DFT results

- Au3O2Rb5 (No. 55): r2SCAN+rVV10 calculated direct-gap volume deformation potential aV -0.46 eV, inverse volume compressibility 24.8 GPa
- PdZn (No. 12): r2SCAN density of states at the Fermi level 0.26 per eV per atom
- Co5Hf4Zn (No. 123): r2SCAN hafnium 5d density of states at the Fermi energy per eV per hafnium atom 0.54, cobalt 3d density of states at the Fermi energy per eV per cobalt atom 0.30, zinc 3d density of states at the Fermi energy per eV per zinc atom 0.017
- Ge2NiSn3Y3 (No. 189): r2SCAN electric field gradient Vzz at Sn -13.1 ×10²¹ V/m², tin electric field gradient (EFG) asymmetry parameter 0.44, electric field gradient Vzz at Ge -12.8 ×10²¹ V/m², germanium electric field gradient (EFG) asymmetry parameter 0.00, absolute value of eQV_zz/h at the germanium nucleus 60.6 MHz, highest ν_NQR(Ge) 10.1 MHz
- La6Co2Pt (P-31m): r2SCAN+rVV10 plasma frequency 3.06 eV, vF,rms 3.64 ×10⁵ m/s, λ × ρ0 20.4 ×10⁻¹⁶ Ω m², ħω_p,min 2.97 eV, maximum Drude plasma frequency 3.23 eV, resistivity scaling figure of merit ρλ for the best axis 17.8 ×10⁻¹⁶ Ω m²
- CuIrRhSi (No. 216): r2SCAN E_form -0.47 eV/atom
- BaCaGeO4 (No. 11): r2SCAN dE_g/dP 78.0 meV/GPa, calculated ∂Eg/∂(ln V) -4.64 eV, calculated direct-gap volume deformation potential aV -4.64 eV, inverse volume compressibility 59.4 GPa
- Y2SnSi2 (P4/mbm): r2SCAN average volume per atom 22.3 Å³/atom
- NiPtRh2 (No. 123): r2SCAN interband ε2 at 0.5 eV 117, interband ε2 at 0.75 eV 84, interband ε2 at 1 eV 61, interband ε2 at 1.25 eV 48, interband ε2 at 1.5 eV 43, interband ε2 at 2 eV 27
- CrU2S6 (P21/c): r2SCAN chromium 3d density of states at the Fermi energy per eV per chromium atom 0.12, uranium 6d density of states at the Fermi energy per eV per uranium atom 0.042, uranium 5f density of states at the Fermi energy per eV per uranium atom 1.25, sulfur 3p density of states at the Fermi energy per eV per sulfur atom 0.13
- C12H28O4P2PtS4 (No. 2): r2SCAN+rVV10 elastic tensor component C11 16.4 GPa, elastic tensor component C12 4.6 GPa, elastic tensor component C13 3.0 GPa, elastic tensor component C22 17.9 GPa, elastic tensor component C23 11.5 GPa, elastic tensor component C33 17.4 GPa
- HfNa3S8Sm3 (No. 166): HSE06 (remark: 4f levels left out) calculated lowest direct bandgap 2.78 eV, calculated electronic band gap Eg with SOC included 2.72 eV, calculated lowest direct bandgap including spin-orbit interaction 2.72 eV